First-principles data

| formula | space group | system | functional | remark | result |
|---|---|---|---|---|---|
| monoclinic HfO2 | P21/c, monoclinic | (N(O) + Y(Hf)) complex, charge +3, spin 1/2, on the O site with 3 Hf at a mean 2.08 Å, about C1 symmetry, nucleus: O with 4 Hf at 2.12 to 2.26 Å, 2.53 Å from the atom with the most spin | DFT-HSE06 | - | isotropic ¹⁷O hyperfine constant A_iso -9.56 MHz; anisotropic ¹⁷O hyperfine coupling constant b (A∥ = a + 2b) -3.24 MHz; eQV_zz/h at the ¹⁷O nucleus -0.97 MHz; η_Q 0.65; site spin magnetisation (Voronoi-cell integration) 0.018 electrons; s-projected spin magnetization within the atom's PAW sphere 0.001 electrons |
| monoclinic ZrO2 | P21/c | La on Zr's site next to N on O's site, charge +1, spin 1/2, on the O site with 3 Zr at a mean 2.09 Å, about C1 symmetry, nucleus: O with 1 N at 1.38 Å and 3 Zr at 2.29 to 2.33 Å, 1.38 Å from the atom with the most spin | DFT-HSE06 | - | isotropic ¹⁷O hyperfine constant A_iso -13.4 MHz; anisotropic ¹⁷O hyperfine coupling constant b (A∥ = a + 2b) -23.6 MHz; eQV_zz/h at the ¹⁷O nucleus -11.6 MHz; η_Q 0.47; site spin magnetisation (Voronoi-cell integration) 0.128 electrons; s-projected spin magnetization within the atom's PAW sphere 0.002 electrons |
| corundum (Al2O3) | - | vanadium on the aluminum site, charge -1, spin 3/2, about C3 symmetry, nucleus: O with 3 Al at 1.80 to 1.92 Å and 1 V at 2.03 Å, 2.03 Å from the atom with the most spin, mean of 3 alike | DD-PBE0 on HSE06 geometries | - | isotropic ¹⁷O hyperfine constant A_iso 1.80 MHz; anisotropic ¹⁷O hyperfine coupling constant b (A∥ = a + 2b) 0.79 MHz; eQV_zz/h at the ¹⁷O nucleus 2.17 MHz; site spin magnetisation (Voronoi-cell integration) 0.054 electrons |
| ZrHfO4 | Pc, monoclinic | (Ta(Hf) + V(O)) complex, polar orthorhombic phase, Hf and Zr in alternate (001) planes, charge 0, spin 1/2, on the O site with 2 Hf and 2 Zr at a mean 2.19 Å, about C1 symmetry, nucleus: O with 2 Hf at 2.03 to 2.13 Å and 1 Zr at 2.16 Å, 3.5 Å from the atom with the most spin | r²SCAN on HSE06 geometries | in a test radical the isotropic part was over 25% off the all-electron value | isotropic ¹⁷O hyperfine constant A_iso -4.65 MHz; anisotropic ¹⁷O hyperfine coupling constant b (A∥ = a + 2b) -1.63 MHz |
| alpha-quartz SiO2 | - | (Al(Si) + S(O)) complex, charge 0, spin 1/2, about C1 symmetry, nucleus: O with 2 Si at 1.62 Å, 3.11 Å from the atom with the most spin | r²SCAN on HSE06 geometries | in a test radical the isotropic part was over 25% off the all-electron value | isotropic ¹⁷O hyperfine constant A_iso -12.8 MHz; anisotropic ¹⁷O hyperfine coupling constant b (A∥ = a + 2b) -3.88 MHz |